Calculated properties

Formula, Symmetry, System, Theory, Remark, Result
Ba4O10Sn3(001), "Cmce, orthorhombic", "terminated by a half layer of O, with O beneath", DFT-r2SCAN, -, outward shift δz of outer O atoms with respect to mid-slab -0.40 Å
La4N2Se3, "C2/c, monoclinic", "Va_Se defect, site 4e at 0 0.4 0.25", r2SCAN+rVV10 with HSE06 band edges, further charges may be stable, number of unpaired spins in charge state +2 0.00; number of unpaired spins in charge state +1 1; number of unpaired spins in charge state 0 0.00
bixbyite In2O3, -, Sn_In–Sn_In complex, DFT-HSE06, -, complex binding energy for (Sn_In–Sn_In)^{+2} formed from Sn_In^{+1} + Sn_In^{+1} (energy released on pairing) -0.42 eV
AlO4V, "P-1, triclinic", "Va_O^{0} defect, site 2i at 0.16 0.6 0.93, O-rich", DFT-r2SCAN, -, defect formation enthalpy ΔHf 4.19 eV
Na3OCl, Pm-3m, interstitial Na, r2SCAN with HSE06 band edges, -, (+1/0) level relative to the valence band maximum 3.56 eV; (+1/0) level's depth below the conduction band minimum 0.02 eV
Hf2Ru3Sb2(01-15), "R3m, rhombohedral", "Hf-terminated, with Ru and Sb beneath, from the bulk band edges", DFT-r2SCAN, -, E_vac − E_CBM 2.75 eV
Pt0.133Mg0.867S, "Fm-3m, cubic", random substitutional alloy, DFT-r2SCAN, -, average Mg–S nearest-neighbor distance 2.63 Å; average Pt–S nearest-neighbor distance 2.60 Å
Ag2InGaSe4, I-4, "Sn on In's site, in the growth that favours it most", r2SCAN+rVV10 with HSE06 band edges, -, formation energy for EF in the middle of the band gap 0.29 eV